Computed values

As-site N at the 30° B-core Shockley partial in BAs (boron arsenide) (#216) (Burgers vector 1/6⟨112⟩, line along ⟨110⟩, glide plane (111), core structure: glide set, with its core atoms paired along the line, one defect per 13.5 Å of line) was studied in r²SCAN, where its nearest-neighbor distance of N in bulk, q = 0 equals 1.72 Å, its Löwdin partial charge of N in the bulk for the 0 charge state equals -0.29 e and its relaxation volume Ω<sub>rel</sub> in the bulk for charge state 0 equals -18.4 Å^3. Within RPBE//rev-vdW-DF2, the reaction Co(tmeda)Cl2* → Co(CH3N(CH3)CH2CHN(CH3)CH3)Cl2* + H* on Si-terminated CoSi2(111) precovered with 16.1 Si per nm² (1.49 nm² cell, tmeda: tetramethylethylenediamine) (remark: the clean surface was searched harder than the layer; only an estimate, as no saddle converged; a reactant or product has no intact minimum; the clean surface's value is doubtful; it binds differently on the clean surface) is found to have a ΔE<sub>a</sub>,app (covered − clean), with gas-phase reference states of 0.13 eV.